Task: estimate the harmonic transition-state theory on optB88-vdW//rev-vdW-DF2 result for Al(C2H5)Cl* → AlCl* + C2H5* on the Al-terminated γ-TiAl (110) surface (remark: the same calculation in rev-vdW-DF2 missed its lab check on barriers).
Answer: log10 of the forward rate coefficient in s⁻¹ at 200 °C 8.1, log10 of the forward rate coefficient in s⁻¹ at 300 °C 8.8, log10 of the forward rate coefficient in s⁻¹ at 400 °C 9.3 and log10 of the reverse rate constant in s⁻¹ at 300 °C, per site at unit coverages 11.4

Task: estimate the harmonic transition-state theory on RPBE//rev-vdW-DF2 result for surface decomposition of AlFI2* to AlFI* + I* on the Al termination of Al3Ti(110).
Answer: log10 of the forward rate coefficient in s⁻¹ at 200 °C 10.7, log10 of the forward rate coefficient in s⁻¹ at 300 °C 11.0, log10 of the forward rate coefficient in s⁻¹ at 400 °C 11.2, log10 of the reverse rate constant in s⁻¹ at 300 °C, per site at unit coverages 11.4 and log10 of the reactive sticking coefficient at 300 °C 0.0